[r2SCAN+rVV10] BPSG with an atomic ratio B:P:Si = 3:2:14 (modeled as Si28B6P4O75), reaction P=O + HF → P(F)-OH of one molecule with one P=O bond, at a 1.45 Å bond chosen as representative, where the P under attack has four O neighbors at 1.45, 1.54, 1.57 and 1.60 Å and the O of the double bond is bonded to 1 P (remark: this method missed its lab check on reaction energies; the glass is a bond-switching model): free energy change of the reaction at 25 °C with every gaseous species at 1 bar = 0.33 eV, free energy change of the reaction at 400 °C with every gaseous species at 1 bar = 0.92 eV, free energy change of the reaction at 900 °C with every gaseous species at 1 bar = 1.68 eV
[harmonic transition-state theory on RPBE//rev-vdW-DF2] dissociation of adsorbed CHNH into CNH* and H* on Si-terminated NbSi2(10-12): 200 °C forward rate constant, log10(k/s⁻¹) = 2.6, 300 °C forward rate constant, log10(k/s⁻¹) = 4.4, 400 °C forward rate constant, log10(k/s⁻¹) = 5.8, log10 of the backward rate constant in site⁻¹ s⁻¹ at 300 °C and unit coverages = 3.3
[rev-vdW-DF2 with spin-orbit coupling] two-layer vdW heterostructure stacked AbA CaC with WSe2 beneath H-WSTe (Te-W-S from the bottom), stacking listed bottom to top, anions in uppercase, layers strained to a common in-plane lattice constant (remark: not checked against measurements): valence band maximum with respect to the top-side vacuum level, at 0.06 of the Γ→K distance = -5.938 eV, layer-resolved VBM weight (layer 1, numbered bottom to top) = 3 %, layer-resolved VBM weight (layer 2, numbered bottom to top) = 97 %, E_CBM(K) − E_vac (top side) = -5.133 eV, layer 1 contribution to the CBM (layers counted from the bottom) = 100 %, layer 2 contribution to the CBM (layers counted from the bottom) = 0.00 %
[PBE0-D3(BJ)] gas-phase reaction PH2(iBu) → PH3 + Me2C=CH2 (remark: not checked against measurements): one-step enthalpic barrier at 298 K = 275.9 kJ/mol, ΔS‡ (298 K, 1 bar), one step = 2 J/(mol K)
[transition-state theory on optB88-vdW//r2SCAN+rVV10 (no better than guessing on published processes)] clean Ru(0001) vs. methylated amorphous SiO2 as a proxy for SiOCH, with Si-CH3 and OH densities of 2.8 and 1.4 nm⁻², initial uptake of bis(ethylcyclopentadienyl)ruthenium after the inhibitor hexafluoroacetylacetone (enol) (100 Pa; a full layer wherever it stays), at 10 Pa precursor (remark: r2SCAN+rVV10 missed its lab check on sticking probabilities; first steps on ideal surfaces, not a film's selectivity; one patch of a glass that a learned potential made; the slab may have a lower form; this approach missed its lab check on selectivity; uptake on Ru(0001) is rough; uptake on SiOCH may be too high): log10 of the uptake selectivity for Ru(0001) over SiOCH (ratio of rates) at 250 °C = 10.4, log10 of the uptake selectivity for Ru(0001) over SiOCH (ratio of rates) at 350 °C = 7.9
[dielectric-dependent range-separated hybrid r2SCAN] an adatom of In on free-standing monolayer h-BN (remark: such values missed their lab check): (+/0) charge transition level above the VBM = 3.58 eV, defect level ε(+1/0) with respect to the vacuum level = -4.26 eV
[r2SCAN-D4//ωB97X-D3(BJ)] SnO⁺ formation from gas-phase SnOBr (e⁻ + SnOBr → SnO⁺ + Br + 2e⁻) (remark: not checked against measurements): thermodynamic energy threshold E_thr at 0 K = 11.19 eV
[rev-vdW-DF2] adsorbate-free Cu(100) surface, ordered monolayer of the carboxylic acid C12H24O2 (R-COOH → RCOO* + ½ H2, R = undecyl), coverage 3.94 molecules nm⁻², 1 per surface cell: number of gauche defects in the tails = 0 per cell, mean number of adsorbate–substrate bonds = 3 per molecule, average O–Cu bond length (molecule–surface) = 2.07 Å